First-principles data

Within DD-PBE0 on HSE06 geometries, an interstitial hydrogen atom in zircon-type ZrSiO4 (charge 0, spin 1/2, about C1 symmetry, nucleus: Si with 4 O at 1.60 to 1.69 Å, 3.87 Å from the atom with the most spin) (remark: this charge is never the stable one; the isotropic part lacks core polarization) is found to have an isotropic ²⁹Si hyperfine parameter A_iso of -6.63 MHz and an axial component b of the ²⁹Si hyperfine tensor (A∥ = a + 2b) of -0.51 MHz.